{"formula": "palladium silicide (Pd2Si)", "sg": "No. 157", "case": "Al substituting for Pd (4-fold site), site fraction 1/18", "xc": "HSE06 hybrid DFT", "remark": "doubtful: it includes the strain energy of another functional's geometry", "ΔE_sub [eV]": 1.4}
{"formula": "LaPt4Zn", "sg": "No. 65", "case": "Cu substituting for Zn, site fraction 1/6", "xc": "r2SCAN meta-GGA", "average DOS within approximately ±0.4 eV of the Fermi level [states/eV per atom]": 0.415}